DFT results

H|Si1Ge1|H at −1% strain with 25×10¹² holes per cm² | VASP (PBE, rigid bands) | Stark shift of the gap -68 meV
Cl|Si6|NC at +1.5% strain with 16×10¹² holes per cm² | VASP (PBE, rigid bands) | Stark shift of the gap -85 meV | gate voltage -2.46 V | capacitance-equivalent thickness 1.72 nm